r2SCAN, from the elastic constants predicts that Ti3AlC2 (P63/mmc, no. 194) has a v_L (polycrystal) of 9.09 km/s, a polycrystalline transverse sound velocity of 5.70 km/s and an elastic Debye temperature of 800 K. Experiment gives it a longitudinal speed of sound of 8880 m/s (312 MAX phase), a transverse speed of sound of 5440 m/s, or 5.44 km/s (312 MAX phase) and a Debye temperature of 765 K (312 MAX phase, calorimetric).

r2SCAN, from the elastic constants gives Sr7MgRu8F48 (P1) a v_L (polycrystal) of 3.54 km/s, a polycrystalline transverse sound velocity of 2.01 km/s and an elastic Debye temperature of 276 K.